Calculated properties

Q: What does HSE06 give for Rb3ClF2 [Immm, orthorhombic]?
A: The theoretical smallest direct band-gap energy E_g,dir is 6.40 eV and the bandgap calculated with spin–orbit coupling (SOC) is 6.39 eV.

Task: estimate the r2SCAN result for Pd5Ga [C2/m, monoclinic].
Answer: E_f -0.3 eV/atom

Q: What does r²SCAN+rVV10 give for Y5SbSe5 [C2/m, monoclinic]?
A: The Drude plasma frequency is 3.57 eV, the √⟨v_F²⟩ is 6.72 ×10⁵ m/s, the bulk resistivity × electron mean free path is 26.8 ×10⁻¹⁶ Ω m², the minimum plasma energy ħω_p is 3.07 eV, the maximum Drude plasma frequency is 3.95 eV and the product of bulk resistivity and mean free path (ρ_0λ) along the optimal axis is 22.6 ×10⁻¹⁶ Ω m².

Task: estimate the r2SCAN result for YNi2AsN [Cmcm, orthorhombic].
Answer: As 4p electron count per atom (filled states) 3.8, band center ε_4p − E_F of occupied As states -4.99 eV, N 2p electron count per atom (filled states) 4.2 and band center ε_2p − E_F of occupied N states -3.90 eV

Q: What does r2SCAN give for La2Cu2Sn [Cmmm]?
A: The Drude plasma frequency is 3.60 eV, the √⟨v_F²⟩ is 4.19 ×10⁵ m/s, the bulk resistivity × electron mean free path is 17.0 ×10⁻¹⁶ Ω m², the minimum plasma energy ħω_p is 2.94 eV, the maximum Drude plasma frequency is 4.63 eV and the product of bulk resistivity and mean free path (ρ_0λ) along the optimal axis is 11.1 ×10⁻¹⁶ Ω m².

Task: estimate the r2SCAN result for Sr2Sn3Ge [Pmm2].
Answer: bulk elastic modulus 37 GPa

Task: estimate the r2SCAN result for Co6BP [C2, monoclinic].
Answer: m(B) -0.09 μ_B

Q: What does r2SCAN give for Ba2Au3Ga4Bi [P-4m2, tetragonal]?
A: The orbital-resolved DOS at E_F for Ba 5d (eV⁻¹ per Ba atom) is 0.42, the orbital-resolved DOS at E_F for Au 5d (eV⁻¹ per Au atom) is 0.075, the orbital-resolved DOS at E_F for Ga 4s (eV⁻¹ per Ga atom) is 0.038, the orbital-resolved DOS at E_F for Ga 4p (eV⁻¹ per Ga atom) is 0.39, the orbital-resolved DOS at E_F for Bi 6s (eV⁻¹ per Bi atom) is 0.019 and the orbital-resolved DOS at E_F for Bi 6p (eV⁻¹ per Bi atom) is 0.21.

Q: What does r2SCAN give for Na4CdZnSi4O12 [C2]?
A: The Bader volume averaged over Na sites is 8.7 Å^3, the Bader volume averaged over Cd sites is 16.4 Å^3, the Bader volume averaged over Zn sites is 10.7 Å^3, the Bader volume averaged over Si sites is 2.9 Å^3 and the Bader volume averaged over O sites is 17.6 Å^3.

Q: What does r2SCAN give for alpha-KNO3 [Pnma]?
A: The elastic stiffness C11 is 22.7 GPa, the elastic stiffness C12 is 11.2 GPa, the elastic stiffness C13 is 12.4 GPa, the elastic stiffness C22 is 44.4 GPa, the elastic stiffness C23 is 18.9 GPa and the elastic stiffness C33 is 36.6 GPa.

Task: estimate the r²SCAN + spin-orbit coupling result for FrRbAt2O6 [Pm, monoclinic].
Answer: SOC-induced valence-band spin splitting 250 meV, valence-band spin-splitting strength α_v 1.4 eV Å, conduction-band spin splitting 540 meV and conduction-band spin-splitting coefficient α 2.7 eV Å

Q: What does r²SCAN+rVV10 shifted to the HSE06 gap give for Cs6AgCl5 [C2/m, monoclinic]?
A: The long-wavelength refractive index is 1.72, the high-frequency relative permittivity is 2.96, the RI at 589 nm is 1.81, the static electronic birefringence is 0.003, the birefringence (λ = 589 nm) is 0.006 and the ν_d is 8.1.

Task: estimate the r2SCAN result for Ba2Fe4AsP3 [Amm2, orthorhombic] (remark: metallic, and in good metals electrons carry most of the heat).
Answer: Pugh's ratio B/G 1.47, speed of longitudinal sound waves 4.65 km/s, transverse wave speed c_T 2.77 km/s, average sound velocity 3.07 km/s, T_D 337 K and minimum lattice contribution to the thermal conductivity 0.77 W/(m K)

Task: estimate the r2SCAN result for MgPd2Zn2 [P4/mbm, tetragonal].
Answer: colour parameter L* 80, a* coordinate in CIELAB color space 0.00, CIELAB b* (+ yellow, − blue) 2 and chroma C* 2

Q: What does r2SCAN give for CaAuZn2Si [I4mm, tetragonal]?
A: The colour parameter L* is 77, the a* coordinate in CIELAB color space is -4, the CIELAB b* (+ yellow, − blue) is -5 and the chroma C* is 6.

Q: What does HSE06 give for NH4H2PO2 [Cmme, orthorhombic]?
A: The theoretical smallest direct band-gap energy E_g,dir is 6.70 eV and the bandgap calculated with spin–orbit coupling (SOC) is 6.64 eV.

Q: What does r2SCAN give for Ni5ZnGa4 [P4/mmm, tetragonal]?
A: The theoretical bandgap is 0.0 eV.

Task: estimate the r2SCAN result for BaLaAu2 [Pmn2_1, orthorhombic].
Answer: real part of the dielectric constant at a wavelength of 633 nm -5.1 and ε_2 at 633 nm 9.2

Task: estimate the r²SCAN+rVV10 result for TlCaIn2Br5 [Cmc2_1, orthorhombic].
Answer: nearest-neighbour Ca–Br distance 2.85 Å, nearest-neighbour In–Br distance 3.05 Å and nearest-neighbour Tl–Br distance 3.16 Å

Task: estimate the r²SCAN + spin-orbit coupling result for K2Zn(H2P2O7)2·2H2O [P-1, triclinic].
Answer: SOC-induced valence-band spin splitting 0.00 meV, valence-band spin-splitting strength α_v 0.00 eV Å, conduction-band spin splitting 0.00 meV and conduction-band spin-splitting coefficient α 0.00 eV Å

Q: What does r²SCAN+rVV10 give for Cu2C4N2H4SI2 [P-1, triclinic]?
A: The electron effective mass m* is 3.90 m_0.

Q: What does r²SCAN+rVV10 give for C17H14Cl2O4 [P-1, triclinic]?
A: The Bader volume averaged over C sites is 9.5 Å^3, the Bader volume averaged over H sites is 6.5 Å^3, the Bader volume averaged over O sites is 15.5 Å^3 and the Bader volume averaged over Cl sites is 30.6 Å^3.

Task: estimate the r²SCAN+rVV10 result for C21H14BrClN2 [P-1].
Answer: Bader volume averaged over C sites 10.6 Å^3, Bader volume averaged over H sites 6.6 Å^3, Bader volume averaged over N sites 12.9 Å^3, Bader volume averaged over Br sites 35.4 Å^3 and Bader volume averaged over Cl sites 28.9 Å^3

Q: What does r2SCAN give for Sc [R-3m, rhombohedral]?
A: The ρλ figure of merit along the worst transport axis is 82.0 ×10⁻¹⁶ Ω m².

Task: estimate the r²SCAN+rVV10 result for Ba2InSbS5 [Cmc21].
Answer: ∂E_g/∂p -12.8 meV/GPa, theoretical band-gap deformation potential dE_g/d ln V 0.59 eV, theoretical volume deformation potential of the minimum direct band gap -0.34 eV and incompressibility K 46.5 GPa

Q: What does r2SCAN give for Ir2Te3 [Pbcn, orthorhombic]?
A: The theoretical bandgap is 0.0 eV.

Task: estimate the r2SCAN result for V4Ir5Al [P4/mmm].
Answer: bandgap calculated with spin–orbit coupling (SOC) 0.00 eV

Q: What does r2SCAN give for AgTaO3 [R-3c, rhombohedral]?
A: The Pugh's ratio B/G is 2.39, the speed of longitudinal sound waves is 5.73 km/s, the transverse wave speed c_T is 2.97 km/s, the average sound velocity is 3.32 km/s, the T_D is 431 K and the minimum lattice contribution to the thermal conductivity is 1.2 W/(m K).

Q: What does r²SCAN+U shifted to the HSE06 gap give for Li2FeO2 [C2/m, monoclinic]?
A: The absorption threshold for vertical transitions at α = 1 μm⁻¹ is 4.10 eV, the theoretical absorption onset energy minus bandgap is 0.83 eV, the absorption threshold for vertical transitions at α = 10 μm⁻¹ is 4.96 eV, the direct absorption coefficient at 589 nm is 0.00 per μm and the η_max of an ideal 0.5 μm thick solar cell (direct transitions only) is 0.3 %.

Task: estimate the r2SCAN result for K2FeP2S6 [P2_1/c, monoclinic].
Answer: elastic stiffness C46 0.1 GPa

Q: What does r2SCAN give for YbRhIn [Pnma, orthorhombic]?
A: The electric field gradient (EFG) V_zz at rhodium nuclei is 4.75 ×10²¹ V/m², the asymmetry parameter of the electric field gradient at Rh is 0.93, the electric field gradient (EFG) V_zz at indium nuclei is -8.35 ×10²¹ V/m², the asymmetry parameter of the electric field gradient at In is 0.30, the absolute value of the nuclear quadrupole coupling constant of indium is 156 MHz and the max. NQR freq. (In) is 25.8 MHz.

Task: estimate the r²SCAN+U result for Rb3Ag2FeF9 [P-3m1, trigonal].
Answer: Rb 4p electron count per atom (filled states) 6.0, band center ε_4p − E_F of occupied Rb states -9.79 eV, Ag 4d electron count per atom (filled states) 9.6, band center ε_4d − E_F of occupied Ag states -2.36 eV, Fe 3d electron count per atom (filled states) 5.5 and band center ε_3d − E_F of occupied Fe states -7.22 eV